Computed values

When Al4P2AsSb (space group R3m) (at a pressure of 2 GPa) is calculated with DFT (LDA), the volume is 22 Å³ per atom.
We ran PET-OMat-S (machine-learned potential) on VW2MoSi8 (space group P4/mmm) and found that its volume is 13 Å³ per atom.